Computed values

Ni5PbGe (nickel lead germanide) in P4/mmm
functional: MACE-MPA-0 (machine-learned potential)
Voigt–Reuss–Hill shear modulus: 42.34 GPa
E_VRH: 115.5 GPa
elastic tensor component C11: 185.1 GPa
elastic tensor component C12: 106.1 GPa
elastic tensor component C13: 125.2 GPa
elastic tensor component C33: 187.9 GPa

ScTa2In4 intermetallic in I4/mmm
functional: HSE
wavenumber of the lowest-lying optical phonon at the Brillouin zone centre (negative if imaginary): 71.88 1/cm

ordered Mg0.5Zn0.5HfPt2 in R-3m
functional: r²SCAN
volume: 16.6 Å³/atom

Ca2Fe2N3 in C2/m
functional: BLYP
remark: doubtful: it includes the strain energy of another functional's geometry
heat of formation: -0.75 eV per atom

Cs2UO4 in I4/mmm, +0.75% biaxial strain in the (001) plane
functional: GGA-PBEsol
elastic strain energy: 1.026 meV/atom
direction-averaged in-plane stress σip (positive for tension): 1.093 GPa

La3FeAl2O9 (lanthanum iron aluminum oxide) in Cmmm, +0.8% uniaxial strain along [010]
functional: GGA-PBEsol
electronic density of states near the Fermi level (within about 0.4 eV): 0.209 states/eV per atom
DOS spin polarization near EF: -77.36 %
maximum local spin moment: 1.052 μB

CHBr3 in P63, at 3 GPa
functional: optPBE-vdW
volume: 20.8 Å³/atom

K2LaNb5O15 (potassium lanthanum niobium oxide) in P4/mbm
functional: r²SCAN
wavenumber of the lowest-lying optical phonon at the Brillouin zone centre (negative if imaginary): -209.4 1/cm
mean high-frequency relative permittivity: 5.405
zero-frequency electronic refractive index (directional average): 2.325
double refraction (ne − no): 0.054

La4GeZrO10 in Amm2
functional: GGA-PBEsol
heat of formation: -3.12 eV per atom

PtCu5Al6 intermetallic in Cmmm
functional: r²SCAN
heat of formation: -0.36 eV per atom

ScV2 intermetallic in P6/mmm, +2% biaxial strain in the (0001) plane
functional: CHGNet 0.3.0 (machine-learned potential)
volume: 17.4 Å³/atom

Sc3Ru4Zn in R-3m
functional: PET-OMat-S (machine-learned potential)
heat of formation: -0.33 eV per atom

Sc2CoNiZn2 intermetallic in Pmna
functional: r²SCAN
heat of formation: -0.34 eV per atom

Ga5InTe3Se3 in Cm
functional: r2SCAN+D3(BJ)
heat of formation: -0.52 eV per atom

V5NiGe4 (vanadium nickel germanide) in Pm
functional: HSE
heat of formation: -0.19 eV per atom

Cr2MoS2Se4 in P3m1
functional: r2SCAN+rVV10
50th-percentile optical transition energy: 3.053 eV